Computed values

With HSE12s+SOC, we obtain for the (10-10) surface of ReO3 (space group P6/mmm) (12.3 Å film) (remark: doubtful) a work function of 7.22 eV. Experiment gives ReO3 (Pm-3m) a work function of 6.75 eV (film, polycrystalline).
Calculations on Ga substituting for Ge (site 4 of 9) in SnGe9Si2 (space group Cm) (1 in 27) with hybrid DFT (HSE06) (remark: doubtful: it includes the strain energy of another functional's geometry) yield a substitution energy of 0.39 eV.
Calculations on Fe₄Co₂PtNi₉ (space group Pmmm) with DFT (LDA) (remark: doubtful: it includes the strain energy of another functional's geometry) yield a formation energy of -0.03 eV per atom.
Calculations on the point defect Lu_Sc in Sc₃C₂ (space group R3̄c) (1 in 18) with DFT (PBEsol) yield a substitution energy of 0.30 eV.
Calculations on CaIrCoSi₂ (space group I4̄m2) with hybrid DFT (HSE06) yield a density of states within about 0.2 eV of the Fermi level of 0.234 states/eV per atom.
With DFT (r2SCAN), we obtain for Au₄InBi (space group Cmcm) a formation energy of -0.04 eV per atom.
Calculations on Ag₇Au₂Cu (space group Pm) with hybrid DFT (HSE06) yield a volume of 17.1 Å³ per atom.
Calculations on a Cs₂NiH₄(100) slab (space group I4/mmm) (15.2 Å film) with DFT (r2SCAN) yield an ionization potential of 2.93 eV.
Calculations on ReB2-type ruthenium diboride with hybrid DFT (HSE06) yield a density of states within about 0.2 eV of the Fermi level of 0.216 states/eV per atom.
Calculations on a HfPt₈(100) slab (space group I4/mmm) (4.2 Å film) with DFT (r2SCAN) yield a density of states within about 0.2 eV of the Fermi level of 1.867 states/eV per atom.
With hybrid DFT (HSE06), we obtain for the point defect V_P[0] (site 5 of 7) in InGaAl₅P₇ (space group R3m) (42-atom cell) (remark: doubtful: the run may have ended in a false, metastable or unconverged electronic or spin state) a calculated widest gap near the Fermi level of 0.414 eV, a calculated gap between filled and empty levels of 0.000 eV, a net spin moment of the cell of 0.500 μB and a largest spin moment on one atom of 0.049 μB.
Calculations on a neutral Pd vacancy in BaPdSn (space group P213) (24-atom cell) with r²SCAN+SOC yield a density of states within about 0.4 eV of the Fermi level of 0.405 states/eV per atom.
Calculations on a neutral Sc vacancy (site 2 of 3) in Sc5Pd4Au (space group P4/mmm) (40-atom cell, from the pure elements) with PET-MAD-S 1.6 (machine-learned potential) yield a formation energy of 2.39 eV.
Calculations on the point defect Si_Mn in C38-type manganese aluminum germanide (1 in 8) with DFT (r2SCAN) yield a lattice constant a of 3.877 Å, a lattice constant c of 6.040 Å, a mean distance from the doped site to its 12 nearest neighbours of 2.650 Å and a change in volume per atom of 1.901 %.
With hybrid DFT (HSE06), we obtain for Pb substituting for Ge in Cu2CdGeSe2Te2 (space group C2) (1 in 4) (remark: doubtful: it includes the strain energy of another functional's geometry) a substitution energy of 0.49 eV.
With DSH, we obtain for the point defect Hᵢ[0] in LiCa₄B₃N₆ (space group Im3̄m) (28-atom cell) a calculated gap between filled and empty levels of 1.716 eV, a net spin moment of the cell of 1 μB and a largest spin moment on one atom of 0.150 μB.